Simulation summary

Within DFT-PBEsol, tetragonal As4MgPb2Zn (No. 82) (uniaxially strained by -1.2% along [100]) (remark: without LO-TO splitting) is found to have a top zone-centre optical mode of 301 cm-1.
B2 CoFe (-2.4% biaxial strain parallel to (110)) was studied in DFT-PBEsol (remark: without LO-TO splitting), where its top zone-centre optical mode equals 285 cm-1.
Within PET-OMAD-S (machine-learned potential), WN (Pnma) (remark: without LO-TO splitting) is found to have a top zone-centre optical mode of 643 cm-1.
Within DFT (r2SCAN), orthorhombic HfO8SiTi2 (No. 35) (external pressure of 4.5 GPa) is found to have a theoretical direct gap E_g,dir of 2.140 eV.
Ag2ZnPbTe4 (I-42m) (at 3 GPa) was studied in HISS, where its V/N equals 30.7 A^3/atom.
tetragonal N4Sc2SnZn (No. 82) was studied in MACE-MPA-0+D3(BJ) (machine-learned potential), where its ΔE_f equals -0.89 eV per atom.
Within DFT-PBEsol, orthorhombic AlB2InSb4 (No. 25) is found to have a DOS within ~0.2 eV of E_F of 0.081 states/eV per atom, a Hill shear modulus of 35.07 GPa, a VRH-averaged elastic modulus E of 89.55 GPa, a ν (Hill average) of 0.277, a hardness (Vickers, empirical estimate) of 5.296 GPa and a polycrystalline longitudinal elastic wave velocity v_l of 4.515 km s⁻¹.
tetragonal BeHg3S4 (No. 121) was studied in DFT (r2SCAN) (remark: doubtful), where its mean phonon thermal conductivity κ_ph at a temperature of 300 K equals 0.776 W m-1 K-1, its phonon thermal conductivity perpendicular to the c-axis at 300 K equals 0.839 W m-1 K-1, its lattice contribution to the c-axis thermal conductivity at 300 K equals 0.649 W m-1 K-1 and its lattice thermal conductivity (κ_xx + κ_yy + κ_zz)/3 at 300 K with one isotope per element equals 0.776 W m-1 K-1.
Within r²SCANh, orthorhombic As4Ga3In (No. 25) is found to have a theoretical direct gap E_g,dir of 1.097 eV. Measurements on In0.25Ga0.75As (alloy, F-43m) find a band gap of 1.18 eV (film, strained on GaAs, optical measurement).
Sc2Hf2O7 (C2/m) was studied in MACE-MPA-0 (machine-learned potential), where its lowest zone-centre optic mode frequency (negative when imaginary) equals 57.29 cm-1.
rhombohedral AlBiCd2O6 (No. 146) was studied in DFT (r2SCAN) (remark: doubtful), where its static dielectric constant κ equals 20.6.
pyrite-type GeN2 (Pa-3) was studied in r²SCAN+D3(BJ) (remark: without LO-TO splitting), where its top zone-centre optical mode equals 993 cm-1.
Within MACE-MPA-0 (machine-learned potential), rhombohedral AlAs3In4Sb2 (No. 160) (remark: without LO-TO splitting) is found to have a top zone-centre optical mode of 274 cm-1.
SrTiF5 (C2/c) was studied in SevenNet-0+D3(BJ) (machine-learned potential), where its ΔE_f equals -3.55 eV per atom.
Within r²SCAN+D4, monoclinic Cs4S5Se (No. 8) (same cell size and shape as Fr4SeS5) is found to have a theoretical direct gap E_g,dir of 1.584 eV.
monoclinic GeSi2Sn2 (No. 8) was studied in SevenNet-0 (machine-learned potential), where its polycrystalline longitudinal elastic wave velocity v_l equals 4.099 km s⁻¹, its transverse wave speed c_T in a polycrystalline solid equals 1.927 km s⁻¹ and its θ_D^el equals 215.7 K.
tetragonal Co2NbRh (No. 123) was studied in DFT-PBEsol, where its intrinsic resistivity at 300 K equals 10.8 μΩ-cm.
Within hybrid DFT (HSE06), PdSb2 (Pnnm) is found to have a theoretical band gap of 0.00 eV. When PdSb2 (Pa-3) is measured, the band gap is 0 eV (a metal, no gap).
cubic CuHfMoZr (No. 216) was studied in r²SCAN+rVV10, where its ΔE_f equals -0.08 eV per atom.
Within vdW-DF-cx, monoclinic FMgS (No. 12) (remark: without LO-TO splitting) is found to have a top zone-centre optical mode of 504 cm-1.
rhombohedral MgSe2Sn (No. 166) was studied in r²SCAN0, where its theoretical band gap equals 1.44 eV.
Within HISS, tetragonal Ga2Hf2MoV (No. 115) is found to have a theoretical band gap of 0.00 eV.
Within DFT (LDA), tetragonal AuCa2NNi (No. 123) is found to have a ΔE_f of -0.87 eV per atom.
rhombohedral CaLuSeTe (No. 160) was studied in DFT-PBEsol, where its intrinsic resistivity at 300 K equals 32.0 μΩ-cm.
Within DFT (r2SCAN), monoclinic RuTa5 (No. 12) (uniaxially strained by +1.5% along [010]) (remark: without LO-TO splitting) is found to have a top zone-centre optical mode of 206 cm-1.
Within DFT (r2SCAN), rhombohedral AlBa2Mg3 (No. 166) is found to have a cell length a of 6.428 Å, a lattice constant c of 15.90 Å, a volumetric mass density of 3.280 g/cc and an avg. NN distance r_NN of 3.396 Å.
K2Mg2Si2O7 (P-31m) was studied in hybrid DFT (HSE06), where its theoretical direct gap E_g,dir equals 7.058 eV.
trigonal Br6Cs2MnSr (No. 164) was studied in DFT (r2SCAN) (remark: doubtful), where its direction-averaged hole mass m_h (harmonic mean) equals 2.542 m0.
Within DFT-PBEsol, cubic BrNaO6Ra2 (No. 225) is found to have a lowest zone-centre optic mode frequency (negative when imaginary) of 91.40 cm-1 and an extraordinary minus ordinary refractive index of 0.000.
orthorhombic NbSi2Ta2Zr (No. 42) was studied in hybrid DFT (HSE06), where its V/N equals 16.7 A^3/atom.
trigonal C3Nb2V (No. 164) was studied in DFT-PBEsol, where its lowest zone-centre optic mode frequency (negative when imaginary) equals 143.1 cm-1.
Within hybrid DFT (HSE06), orthorhombic Al2As2BP (No. 71) (remark: without LO-TO splitting) is found to have a top zone-centre optical mode of 368 cm-1.